The band of the twist of SiH2 bonded to C and Ge (mixed with the rock of CH3 bonded to Si; one mode per cell) at the reacting site after the step SiH3CH3(g) → SiH2CH3* + H* (at neighbouring atoms of two dimers in one row (bare Si and bare Ge)) on clean Si(001)-(2×1) surface (simulation cell of 2.4 nm²) was studied in rev-vdW-DF2 (remark: not checked against measurements; the product may have lower forms), where its per-cell infrared absorption intensity for light polarized normal to the surface equals 0.0 km/mol.

Within PBEsol, the band of the bend of CH bonded to two C (mixed with the C-C stretch of CH bonded to two C; the highest in wavenumber of 7 such; one mode per cell) at the reacting site after the step O-H* + SiPh(OMe)3 → O-SiPh(OMe)2* + MeOH on hydroxylated (101) face of α-cristobalite SiO2 with 4.9 OH nm⁻² present as single silanols (simulation cell of 1.6 nm²) (remark: not checked against measurements; the product may have lower forms) is found to have a per-cell infrared absorption intensity for light polarized normal to the surface of 3.4 km/mol.

The band of the Si-O stretch of O bonded to two Al and Si (one mode per cell) at the reacting site after the step O-H* + SiCl4 → O-SiCl3* + HCl on hydroxylated α-Al2O3(0001) (15.3 bridging OH/nm²) (simulation cell of 1.4 nm²) was studied in PBEsol (remark: not checked against measurements; the product may have lower forms; rough, from few k-points), where its IIR per cell (in-plane, x + y) equals 16 km/mol.

The band of the antisymmetric Mo-F stretch of F bonded to Mo (mixed with the wag of NH2 bonded to Si; motion of the slab's own bonds; 5 modes per cell) at the reacting site before the step N-MoF5* + N2H4 → N-MoF4(NHNH2)* + HF (earlier: MoF6 binds at N-H and loses F as HF; one surface proton had also moved) on β-Si3N4(0001) with 6.0 NH2 and 6.0 NH per nm² (1.5 nm² cell) was studied in PBEsol (remark: not checked against measurements; less sure, as it couples to atoms that were held; rough, from few k-points), where its IIR per cell (in-plane, x + y) equals 770 km/mol.

Within PBEsol, the band of the bend of OH bonded to two Zr (the 3rd highest in wavenumber of 4 such; one mode per cell) at the reacting site after the step O-H* + MoO2Cl2 → O-MoO2Cl* + HCl on hydroxylated (-111)-oriented monoclinic ZrO2 surface with 4.5 × 10¹⁴ bridging OH/cm² (simulation cell of 1.3 nm²) (remark: not checked against measurements; the product may have lower forms; rough, from few k-points) is found to have an IIR per cell (in-plane, x + y) of 260 km/mol.

The band of the rock of CH3 bonded to N (the 3rd highest in wavenumber of 3 such; 6 modes per cell) at the reacting site after the step Ge-H* + Hf(NMe2)4 → Ge-Hf(NMe2)3* + HNMe2 on H-terminated Ge(100)-(2×1) (one H per dimer atom) (simulation cell of 1.3 nm²) was studied in rev-vdW-DF2 (remark: not checked against measurements; the product may have lower forms), where its per-cell infrared absorption intensity for light polarized normal to the surface equals 1.5 km/mol.

The band of the in-plane vibration of H bonded to three Ru (the higher in wavenumber of 2 such; one mode per cell) at the reacting site after the step aniline → NHPh* + H* (aniline dissociates at a bond to H) on clean Ru(0001) surface (simulation cell of 1.0 nm²) was studied in r2SCAN+rVV10 (remark: not checked against measurements; the product may have lower forms), where its per-cell infrared absorption intensity for light polarized normal to the surface equals 1.8 km/mol.

The band of the free O-H stretch of hydrogen-bonded OH2 bonded to Hf (3 modes per cell) on hydroxylated monoclinic HfO2(-111) with terminal OH, bridging OH and H2O densities of 2.3, 2.3 and 2.3 nm⁻² respectively (simulation cell of 1.3 nm²) was studied in r2SCAN+rVV10 (remark: not checked against measurements), where its per-cell infrared absorption intensity for light polarized normal to the surface equals 0.1 km/mol.

The band of the symmetric C-H stretch of CH3 bonded to Si (3 modes per cell) at the reacting site after the step O-H* + SiMe3(NMe2) → O-SiMe3* + HNMe2 on 4H-SiC(0001), with one OH on each top Si atom (1.0 nm² cell) was studied in rev-vdW-DF2 (remark: not checked against measurements; an idealized termination; the product may have lower forms), where its per-cell infrared absorption intensity for light polarized normal to the surface equals 9.4 km/mol.

The band of the antisymmetric deformation of CH3 bonded to Si (6 modes per cell) at the reacting site after the step Si-H* + SiMe3(NMe2) → Si-SiMe3* + HNMe2 on hydrogen-covered (100) face of Si0.5Ge0.5 (2×1 phase, one H bound to each dimer atom) (simulation cell of 1.2 nm²) was studied in PBEsol (remark: not checked against measurements; one random arrangement of the alloy; the product may have lower forms), where its per-cell infrared absorption intensity for light polarized normal to the surface equals 7.2 km/mol.